Computed values

transition-state theory on rev-vdW-DF2//r²SCAN+rVV10 predicts that the reaction O-H* + Hf(NEtMe)4 → O-Hf(NEtMe)3* + HNEtMe (Hf(NEtMe)4 = tetrakis(ethylmethylamido)hafnium) on hydroxylated monoclinic HfO₂(-111) surface with 2.3 terminal and 2.3 bridging OH groups per nm² (surface cell area 1.31 nm², p = 10 Pa) (remark: this method missed its lab check on sticking probabilities) has a log10 of the net rate per site in s⁻¹ at 150 °C, ignoring competing reactions of 4.1, a log10 of the net rate per site in s⁻¹ at 250 °C, ignoring competing reactions of 4.0, a log10 of the net rate per site in s⁻¹ at 350 °C, ignoring competing reactions of 2.8 and a log10 of the net rate per site in s⁻¹ at 450 °C, ignoring competing reactions of 1.2.

transition-state theory on optB88-vdW//r²SCAN+rVV10 predicts that the reaction C2F3O* + H2 → C2HF3O + H* at a full inhibitor layer of CF3COOH (bound by CF3COOH → C2OF3* + O* + ½ H2; 3.9 per nm²) on clean (110) surface of molybdenum (surface cell area 1.54 nm², p = 10 Pa) (remark: r2SCAN+rVV10 missed its lab check on layers' densities and losses; a lower path may exist; the loss may only thin the layer) has a log10 of the net rate per site in s⁻¹ at 150 °C, ignoring competing reactions of -7.2, a log10 of the net rate per site in s⁻¹ at 250 °C, ignoring competing reactions of -4.2, a log10 of the net rate per site in s⁻¹ at 350 °C, ignoring competing reactions of -2.3 and a log10 of the net rate per site in s⁻¹ at 450 °C, ignoring competing reactions of -0.9.

transition-state theory on rev-vdW-DF2//r²SCAN+rVV10 gives the reaction Hf(NMe2)4 → Hf(NMe2)3* + NMe2* (Hf(NMe2)4 = tetrakis(dimethylamido)hafnium) on bare cubic TaN(100), distorted (1.54 nm² cell, gas at 10 Pa) (remark: this method missed its lab check on sticking probabilities; a structure isn't fully relaxed; includes a rearrangement of the surface; its electronic state is in doubt; the ideal slab's distortion is peculiar to this cell; the product can fall back, so it assumes a further step that takes 1 s; with estimated vibrations) a log10 of the net rate per site in s⁻¹ at 150 °C, ignoring competing reactions of 0.1, a log10 of the net rate per site in s⁻¹ at 250 °C, ignoring competing reactions of -0.4, a log10 of the net rate per site in s⁻¹ at 350 °C, ignoring competing reactions of -0.7 and a log10 of the net rate per site in s⁻¹ at 450 °C, ignoring competing reactions of -0.9.

transition-state theory on r²SCAN+rVV10 gives the reaction O-H* + MoO2(acac)2 → O-MoO2(acac)* + Hacac (MoO2(acac)2 = bis(acetylacetonato)dioxomolybdenum) at a full inhibitor layer of acetylacetone (enol) (bound by Hacac + OH* → C5H7O2* + H2O; 3.6 per nm²), less one molecule per cell, on a-Al₂O₃ with a surface OH coverage of 7.2 per nm² (surface cell area 1.11 nm², p = 10 Pa) (remark: not checked against measurements; crowded by its periodic images; from a constrained structure, not a true saddle; one patch of a glass that a learned potential made; the inhibitors move aside, over an unknown barrier; the slab has a lower form; the top may be a constrained point on the way into the layer; with estimated vibrations) a log10 of the net rate per site in s⁻¹ at 150 °C, ignoring competing reactions of -5.3, a log10 of the net rate per site in s⁻¹ at 250 °C, ignoring competing reactions of -5.2 and a log10 of the net rate per site in s⁻¹ at 350 °C, ignoring competing reactions of -5.1.

transition-state theory on optB88-vdW//r²SCAN+rVV10 gives the reaction Ru(dmbd)(CO)3 → Ru(dmbd)(CO)2* + CO (Ru(dmbd)(CO)3 = tricarbonyl(2,3-dimethylbutadiene)ruthenium) on hydroxylated wurtzite ZnO(0001), with 5.6 bridging OH per nm² (1.08 nm² cell, gas at 10 Pa) (remark: r2SCAN+rVV10 missed its lab check on sticking probabilities; a lower, reacted state exists; the polar slab has an unscreened field) a log10 of the net rate per site in s⁻¹ at 150 °C, ignoring competing reactions of -7.2, a log10 of the net rate per site in s⁻¹ at 250 °C, ignoring competing reactions of -6.2, a log10 of the net rate per site in s⁻¹ at 350 °C, ignoring competing reactions of -5.5 and a log10 of the net rate per site in s⁻¹ at 450 °C, ignoring competing reactions of -4.9.

transition-state theory on rev-vdW-DF2//r²SCAN+rVV10 predicts that the reaction Ru(PhEt)(Et-chd) → Ru(PhEt)* + Et-chd (Ru(PhEt)(Et-chd) = (1-ethyl-1,4-cyclohexadiene)(ethylbenzene)ruthenium) at a full inhibitor layer of (dimethylamino)trimethylsilane (bound by SiMe3(NMe2) + H* → SiC3H9* + C2H7N; 0.7 per nm²) on methylated a-SiO₂ (SiOCH model) with 2.8 Si-CH₃ and 1.4 OH per nm² (surface cell area 1.45 nm², p = 10 Pa) (remark: not checked against measurements; crowded by its periodic images; no saddle was found; one patch of a glass that a learned potential made; the products lie above the transition state; the slab may have a lower form; with estimated vibrations) has a log10 of the net rate per site in s⁻¹ at 150 °C, ignoring competing reactions of -35.4, a log10 of the net rate per site in s⁻¹ at 250 °C, ignoring competing reactions of -27.8 and a log10 of the net rate per site in s⁻¹ at 350 °C, ignoring competing reactions of -22.7.

transition-state theory on rev-vdW-DF2//r²SCAN+rVV10 gives the reaction MoCl5 → MoCl4* + Cl* at a full inhibitor layer of benzoic acid (bound by PhCOOH → C7H5O2* + ½ H2; 5.6 per nm²), less one molecule per cell, on bare TiN(100) (1.78 nm² cell, gas at 10 Pa) (remark: not checked against measurements; each molecule is taken to wait as the bound ion; from a constrained structure, not a true saddle; the adsorbed precursor is ionized, so this holds only at about one per cell; the top may be a constrained point on the way into the layer; with estimated vibrations) a log10 of the net rate per site in s⁻¹ at 250 °C, ignoring competing reactions of -21.4, a log10 of the net rate per site in s⁻¹ at 400 °C, ignoring competing reactions of -16.1 and a log10 of the net rate per site in s⁻¹ at 550 °C, ignoring competing reactions of -13.5.

transition-state theory on HSE06-D3(BJ)//r²SCAN+rVV10 predicts that the reaction Ru(C6H6)(chd·H)* + H2 → Ru(chd·H)(H2)* + C6H6 on amorphous MoO3 with 4.1 OH per nm² (a model of molybdenum's native oxide), carrying the product of O-H* + Ru(C6H6)(chd) → O-Ru(C6H6)(chd·H)* (surface cell area 1.46 nm², p = 10 Pa) (remark: not checked against measurements; a lower path may exist; from a constrained structure, not a true saddle; its electronic state is in doubt; one patch of a glass that a learned potential made; the precursor's own reaction is doubtful; with estimated vibrations) has a log10 of the net rate per site in s⁻¹ at 150 °C, ignoring competing reactions of -16.5, a log10 of the net rate per site in s⁻¹ at 250 °C, ignoring competing reactions of -12.8, a log10 of the net rate per site in s⁻¹ at 350 °C, ignoring competing reactions of -10.3 and a log10 of the net rate per site in s⁻¹ at 450 °C, ignoring competing reactions of -8.5.

transition-state theory on optB88-vdW//r²SCAN+rVV10 gives the reaction Hf(NMe2)4 → C8H23HfN4* + H* (by C-H scission; Hf(NMe2)4 = tetrakis(dimethylamido)hafnium) at a full inhibitor layer of (dimethylamino)trimethylsilane (bound by SiMe3(NMe2) → SiC5H14N* + ½ H2; 2.2 per nm²), less one molecule per cell, on bare Ru(10-10) (0.92 nm² cell, gas at 10 Pa) (remark: not checked against measurements; assumes that the H is carried off; crowded by its periodic images; its electronic state is in doubt; r2SCAN+rVV10's magnetism here may be an artefact; with estimated vibrations) a log10 of the net rate per site in s⁻¹ at 150 °C, ignoring competing reactions of 3.1, a log10 of the net rate per site in s⁻¹ at 250 °C, ignoring competing reactions of 2.0 and a log10 of the net rate per site in s⁻¹ at 350 °C, ignoring competing reactions of 0.6.

transition-state theory on rev-vdW-DF2//r²SCAN+rVV10 gives the reaction [C4H7O]* + MoF6 → F* + [C4H7O]MoF5* at a full inhibitor layer of butanal (bound by butanal → C4H7O* + ½ H2; 4.0 per nm²) on clean (110) surface of tungsten (surface cell area 1.48 nm², p = 10 Pa) (remark: not checked against measurements; from a constrained structure, not a true saddle; the adsorbed precursor is ionized, so this holds only at about one per cell; the product can fall back, so it assumes a further step that takes 1 s; the top may be a constrained point on the way into the layer; with estimated vibrations) a log10 of the net rate per site in s⁻¹ at 250 °C, ignoring competing reactions of -3.4, a log10 of the net rate per site in s⁻¹ at 400 °C, ignoring competing reactions of -5.5 and a log10 of the net rate per site in s⁻¹ at 550 °C, ignoring competing reactions of -6.8.

transition-state theory on rev-vdW-DF2//r²SCAN+rVV10 predicts that the reaction Ru(tmm)(CO)3 → Ru(tmm)(CO)2* + CO (Ru(tmm)(CO)3 = tricarbonyl(trimethylenemethane)ruthenium) at a full inhibitor layer of (dimethylamino)trimethylsilane (bound by SiMe3(NMe2) + H* → SiC3H9* + C2H7N; 2.8 per nm²) on OH-covered wurtzite CoO(0001) (5.7 bridging OH/nm²) as a model for the native oxide on Co (surface cell area 1.40 nm², p = 10 Pa) (remark: not checked against measurements; from a constrained structure, not a true saddle; the final products' energy is unknown; this method nearly closes the oxide's gap; with estimated vibrations) has a log10 of the net rate per site in s⁻¹ at 150 °C, ignoring competing reactions of -40.1, a log10 of the net rate per site in s⁻¹ at 250 °C, ignoring competing reactions of -32.6 and a log10 of the net rate per site in s⁻¹ at 350 °C, ignoring competing reactions of -27.4.

transition-state theory on rev-vdW-DF2//r²SCAN+rVV10 gives the reaction Ge-H* + MoOCl4 → Ge-(MoOCl4·H)* on Si₀.₅Ge₀.₅(100) carrying OH on the Si and H on the Ge of each dimer, alternately on either side of the row (surface cell area 1.22 nm², p = 10 Pa) (remark: this method missed its lab check on sticking probabilities; an electron probably moves on adsorption; one random arrangement of the alloy; the product can fall back, so it assumes a further step that takes 1 s; with estimated vibrations) a log10 of the net rate per site in s⁻¹ at 150 °C, ignoring competing reactions of -12.0, a log10 of the net rate per site in s⁻¹ at 250 °C, ignoring competing reactions of -10.0, a log10 of the net rate per site in s⁻¹ at 350 °C, ignoring competing reactions of -9.3 and a log10 of the net rate per site in s⁻¹ at 450 °C, ignoring competing reactions of -9.9.

transition-state theory on r²SCAN+rVV10 gives the reaction HfCp(NMe2)3 → Hf(C5H5)(NMe2)2* + NMe2* (HfCp(NMe2)3 = (cyclopentadienyl)tris(dimethylamido)hafnium) at a full inhibitor layer of octylphosphonic acid (bound by OctPO3H2 → PC8H18O3* + ½ H2; 5.4 per nm²), less one molecule per cell, on bare Cu(111) (1.48 nm² cell, gas at 10 Pa) (remark: not checked against measurements; a surface atom is drawn up, over an unknown barrier; from a constrained structure, not a true saddle; the final products' energy is unknown; the inhibitors move aside, over an unknown barrier; the reference layer relaxed to a lower form; with estimated vibrations) a log10 of the net rate per site in s⁻¹ at 150 °C, ignoring competing reactions of -58.7, a log10 of the net rate per site in s⁻¹ at 250 °C, ignoring competing reactions of -48.6 and a log10 of the net rate per site in s⁻¹ at 350 °C, ignoring competing reactions of -41.6.

transition-state theory on r²SCAN+rVV10 predicts that the reaction Si-H* + MoOCl4 → Si-Cl* + MoHOCl3 on H-passivated Si(100)-2×1 with each dimer atom bonded to one H (surface cell area 1.18 nm², p = 10 Pa) (remark: this method missed its lab check on sticking probabilities; an electron probably moves on adsorption) has a log10 of the net rate per site in s⁻¹ at 150 °C, ignoring competing reactions of -2.4, a log10 of the net rate per site in s⁻¹ at 250 °C, ignoring competing reactions of -2.1, a log10 of the net rate per site in s⁻¹ at 350 °C, ignoring competing reactions of -1.8 and a log10 of the net rate per site in s⁻¹ at 450 °C, ignoring competing reactions of -1.6.

transition-state theory on HSE06-D3(BJ)//r²SCAN+rVV10 gives the reaction N-H* + HfCp(NMe2)3 → N-Hf(C5H5)(NMe2)2* + HNMe2 (HfCp(NMe2)3 = (cyclopentadienyl)tris(dimethylamido)hafnium) on a-Si₃N₄ with 4.3 NH₂/nm² and 4.3 NH/nm² (surface cell area 1.16 nm², p = 10 Pa) (remark: r2SCAN+rVV10 missed its lab check on sticking probabilities; a lower, reacted state exists; its edge-sharing tetrahedra may be unusually reactive; one patch of a glass that a learned potential made; the slab has a lower form) a log10 of the net rate per site in s⁻¹ at 150 °C, ignoring competing reactions of 2.8, a log10 of the net rate per site in s⁻¹ at 250 °C, ignoring competing reactions of 1.5, a log10 of the net rate per site in s⁻¹ at 350 °C, ignoring competing reactions of 0.6 and a log10 of the net rate per site in s⁻¹ at 450 °C, ignoring competing reactions of -0.1.